At the r2SCAN level, MgCd5S3Se3 in P3m1 shows an average electron effective mass of 0.15 m₀.
According to TASK, Ba3Br5Cl in Amm2 has an average electron effective mass of 0.66 m₀.
At the mTASK level, PbCdSe2 in P3m1 shows an average electron effective mass of 0.42 m₀.
According to PBEsol, Sn2GeSiO8 in Cmm2 has an average electron effective mass of 0.23 m₀.
According to r²SCAN+D3(BJ), Bi2P2Te4I3Br in Cm has an average electron effective mass of 0.38 m₀.
At the AK13 level, K2TlAsCl6 in R3 shows an average electron effective mass of 0.88 m₀.
According to HISS+SOC, ordered Mg0.2Hg0.8Se in I-4 has an average electron effective mass of 0.07 m₀.
According to PBEsol, Cd3MoN4 in Pmn21 has an average electron effective mass of 1.13 m₀.
At the r2SCAN level, AuSbO4 in C2/c (remark: doubtful) shows an average electron effective mass of 2.91 m₀.
At the r2SCAN level, LiAgSc2S4 in I-4 shows an average electron effective mass of 1.01 m₀.
According to HSE06, SbAs3N4O4 in P1 has an average electron effective mass of 0.52 m₀.
According to r2SCAN, Hg3Zn3S4Se2 in P3m1 has an average electron effective mass of 0.08 m₀.
According to HSE06, SrZrP2O8 in P-3 has an average electron effective mass of 0.80 m₀.
According to BEEF-vdW, Fr2AgAu5S4 in P-1 has an average electron effective mass of 0.45 m₀.
According to PBEsol, MgAu2S4 in I41/a (remark: doubtful: two programs disagree under PBEsol) has an average electron effective mass of 0.98 m₀.
According to HISS+SOC, CsKOsO4 in I-4 has an average electron effective mass of 3.56 m₀.
According to r2SCAN, B6SbP5 in P31m (remark: doubtful) has an average electron effective mass of 0.36 m₀.
According to TASK, Li2GaVO4 in I-4 (remark: doubtful) has an average electron effective mass of 2.34 m₀.
At the PBEsol level, NaTlBa2Br6 in R3 shows an average electron effective mass of 1.13 m₀.
According to EV93, Ba2Al2O5 in C2/m has an average electron effective mass of 0.79 m₀.
According to PBEsol, Ca2SiTe4 in I-42m has an average electron effective mass of 0.62 m₀.
At the r2SCAN level, Ca3SeO6 in R-3 (remark: doubtful) shows an average electron effective mass of 0.70 m₀.
According to PBEsol, CsTlSnF6 in P312 (remark: doubtful) has an average electron effective mass of 2.08 m₀.
According to HLE17, AgGaP2Se2S4 in P1 has an average electron effective mass of 0.39 m₀.